harmonic transition-state theory on RPBE//rev-vdW-DF2 gives the reaction cyclo[CH(SiCl3)CHCHCHCH]* → (Cp)* + SiCl3* on Si-terminated NbSi2(10-12) a log10 of the forward rate constant in s⁻¹ (200 °C) of -6.2, a log10 of the forward rate constant in s⁻¹ (300 °C) of -2.8, a log10 of the forward rate constant in s⁻¹ (400 °C) of -0.5, a log10 of the backward rate constant in s⁻¹ (300 °C, per site at unit coverages) of -4.6 and a log10 of the reaction probability per collision from the gas (300 °C) of -22.3.
r2SCAN+rVV10 predicts that a surface Si atom (bonded to 3 Si, and to O of the adsorbate; 0.4 Å below the adsorbate-free surface's top heavy atom) beside intact adsorbed acetylacetone (enol) on bare Si(100) slab with p(2×2) dimer buckling (0.85 nm⁻² coverage) (remark: at best metastable, as a reacted form is lower) has a shortest bond length Si-Si of 2.35 Å, a longest bond length Si-Si of 2.37 Å and a bond length Si-O (to the adsorbate) of 1.69 Å.
transition-state theory on optB88-vdW//r2SCAN+rVV10 predicts that MoCl5 adsorbed on a full inhibitor layer of bis(dimethylamino)dimethylsilane (bound by SiMe2(NMe2)2 → SiC6H17N2* + ½ H2; 0.7 per nm²) on clean Co(0001) (1.47 nm² supercell, gas pressure 10 Pa) (remark: not checked against measurements; its electronic state is in doubt; the inhibitors move aside, over an unknown barrier; with estimated vibrations) has a log10 of the equilibrium fractional coverage by the intact molecule, ignoring reactions (400 °C) of 0.0.
PBEsol gives H segregant at the Ta-terminated Cu(111)/WC-type TaN(0001) coincidence interface (one impurity atom per 0.66 nm², near-coincidence match of 4:3 surface cells, in-plane rotation 30°, misfit accommodated by straining TaN -0.6% and -0.6%) (remark: not checked against measurements; an idealized interface, with no sites tried inside the TaN) a segregation energy from an interstitial site in bulk Cu (negative if bound) (most stable site) of -0.56 eV.
ωB97X-D3(BJ) gives the product complex of the gas-phase ligand exchange WCl5 + SiH(CH3)3 → WHCl4 + SiCl(CH3)3 (doublet) an entropy at 298 K and 1 bar relative to the separated reactants of -158.0 J/(mol K), a total Hirshfeld charge on the first reactant's atoms of -0.18 e and a net spin population on the first reactant's atoms of 1.01.
r2SCAN + SOC + Boltzmann transport with a constant mean free path gives the lanthanum cobalt germanide LaCoGe₃ [I4mm] (r2SCAN lattice parameters and atomic positions) (remark: the same calculation in r2SCAN missed its lab check) an apparent carrier density from the size of the mean Hall coefficient at 295 K of 6.42 ×10²² cm⁻³ and a Hall mobility at 295 K per nm of mean free path of 0.463 cm²/(V s).
optB88-vdW//rev-vdW-DF2 gives *CH₂CH → *CH₂C + *H over Ni(111) (remark: the same calculation in rev-vdW-DF2 missed its lab check) an activation barrier from the adsorbed reactant of 0.33 eV.
PBEsol predicts that polar orthorhombic HfO₂ (space group 29) with cation-site Sc at 12.5% and compensating O vacancies on 3.12% of the O sublattice (stress-free, single Hf₂₈Sc₄O₆₂ special quasirandom structure, lowest-barrier path found without constraints for polarization reversal in 32 formula units) (remark: not checked against measurements) has a switching barrier of 34.0 meV per formula unit.
transition-state theory on r2SCAN+rVV10 gives methoxo(methyl)bis(methylcyclopentadienyl)hafnium adsorbed on a full inhibitor layer of acetylacetone (enol) (bound by Hacac → C5H7O2* + ½ H2; 2.7 per nm²) on clean W(110) (1.48 nm² supercell) (remark: not checked against measurements; with estimated vibrations) a Arrhenius activation energy of molecular desorption (250 °C) of 0.71 eV, a log10 of the prefactor of molecular desorption in s⁻¹ (250 °C) of 18.8, a log10 of the rate constant of molecular desorption in s⁻¹ (150 °C) of 10.3, a log10 of the rate constant of molecular desorption in s⁻¹ (250 °C) of 11.9 and a log10 of the rate constant of molecular desorption in s⁻¹ (350 °C) of 13.0.
HSE06 ΔSCF on r2SCAN+rVV10 geometries gives an N atom (in C9H22N3, which has no bond to the surface; bonded to 3 C) of reacted N,N'-diisopropyl-N'',N''-dimethylguanidine (turned into C9H22N3 (with H from the slab, with no bond to the surface)) on α-cristobalite SiO2(101) with 4.9 single silanols per nm² (coverage 0.61 per nm²) (remark: its lab check passed, but had no case like this; other products may be lower) a core-level N 1s binding energy (from the vacuum level of the adsorbate-free surface, calibrated to one measured line) of 406.10 eV.
PBEsol with a finer k-mesh on r2SCAN+rVV10 geometries predicts that a T-phase (P4mm) PbTiO₃ (001) layer between two grounded Ag (001) contacts (17 cation planes thick, ending in PbO, fcc Ag strained to fit the film, abrupt single-domain model) (remark: the same calculation in r2SCAN+rVV10 missed its lab check; the electrode is strained by up to 5.0%; sensitive to the k-mesh; a band edge is near the Fermi level in r2SCAN+rVV10, so carriers may spill into the film; includes any change in the interface's bonding) has a change in the electron barrier on polarization switching (pointing away from the electrode minus toward it) of 1.40 eV.
PBE0-D3(BJ)//ωB97X-D3(BJ) gives the gas-phase dissociative ionization e⁻ + InF → In⁺ + F + 2 e⁻ (remark: not checked against measurements) a thermochemical threshold energy at 0 K of 11.04 eV.
RPBE//rev-vdW-DF2 gives SiCl₂ on the Mo/Si-terminated (110) surface of tetragonal MoSi₂ (remark: the same calculation in rev-vdW-DF2 missed its lab check on binding energies) a harmonic free energy of adsorption at 10 Pa (200 °C) of -0.41 eV, a harmonic free energy of adsorption at 10 Pa (300 °C) of -0.16 eV and a harmonic free energy of adsorption at 10 Pa (400 °C) of 0.09 eV.
r2SCAN+rVV10 predicts that the reaction SiHCl3(g) → SiHCl2* + Cl* (dissociative adsorption) at the two atoms of one dimer (bare Si and bare Si) on H-passivated Si(001)-2×1, except at the reaction site, with a single Ge atom in the closest non-bonded top-layer site of the same type (2.36 nm² surface cell) (remark: not checked against measurements) has an adsorption energy before reaction (negative if bound) of -0.37 eV and a reaction energy (from the separated reactants to the product) of -2.42 eV.
r²SCAN gives interstitial N in bixbyite In2O3 [Ia-3] (in its lowest form at each charge) (remark: not checked against measurements) a transition level above valence band (+2/+1) of 1.13 eV, a pressure coefficient of the transition level's height above the valence band (+2/+1) of -13 meV/GPa and a pressure coefficient of the transition level's depth below the conduction band (+2/+1) of 47 meV/GPa.
r2SCAN+rVV10 predicts that one lithium atom on free-standing graphene with a six-atom hole (one ring) whose 6 rim atoms each carry one fluorine atom (at its landing site) has a Bader charge of Li of 0.92 e, a Hirshfeld moment of Li of 0.00 μB, a net spin moment of 0 μB and a shortest Li-F distance of 1.92 Å.